Computed values

a shorted capacitor of wurtzite AlN (0001) between Ti-ended TiN(111) electrodes, 8 cation planes thick, rock-salt TiN strained to fit the film, abrupt single-domain model, with 1/3 N added for each outermost cation at its top interface, polarized toward the top interface
functional: RPBE on r²SCAN+rVV10 geometries
remark: not checked against measurements; includes any change in the interface's reconstruction
nitridation energy of the stoichiometric interface (relative to N2 at 0 K, uncorrected): -1.47 eV per N added